DFT results

InMn2CuSe4 [#137] by PBE => calculated minimum vertical gap between the valence and conduction bands 0.97 eV
KLi2(OH)3 [P21/m] by HSE06 => calculated minimum vertical gap between the valence and conduction bands 6.62 eV
SnZr2SrS6 [#26] by r2SCAN => calculated minimum vertical gap between the valence and conduction bands 1.00 eV
SnAlCuS4 [#63] by HSE06 => calculated minimum vertical gap between the valence and conduction bands 0.25 eV
MnCdOF2 [#9] by r2SCAN+U => calculated minimum vertical gap between the valence and conduction bands 1.44 eV
TlKI2 [#141] by HSE06 => calculated minimum vertical gap between the valence and conduction bands 3.57 eV
Pt2KSe3 [#166] by HSE06 => calculated minimum vertical gap between the valence and conduction bands 1.62 eV
TiCrNaO4 [#11] by LDA => calculated minimum vertical gap between the valence and conduction bands 1.17 eV
POBrCl4 [Cm] by HSE06 => calculated minimum vertical gap between the valence and conduction bands 3.97 eV
CrMnNaTe2 [#119] by HSE06 => calculated minimum vertical gap between the valence and conduction bands 1.24 eV
LiCaAs [Pnma] by HSE06 => calculated minimum vertical gap between the valence and conduction bands 1.80 eV
TlSbO3 [#148] by HSE06 => calculated minimum vertical gap between the valence and conduction bands 3.53 eV
ZnP2O6 [C2] by r2SCAN => calculated minimum vertical gap between the valence and conduction bands 5.63 eV
MoVLiO6 [#9] by PBE => calculated minimum vertical gap between the valence and conduction bands 3.15 eV
InCuGeSe4 [#82] by HSE06+D3 => calculated minimum vertical gap between the valence and conduction bands 1.79 eV, mass per unit volume 5.71 g/cm^3, energy above the lowest-energy combination of other phases -15 meV atom⁻¹
AgTlTe [#62] by HSEsol => calculated minimum vertical gap between the valence and conduction bands 0.97 eV, mass per unit volume 8.97 g/cm^3, energy above the lowest-energy combination of other phases -14 meV atom⁻¹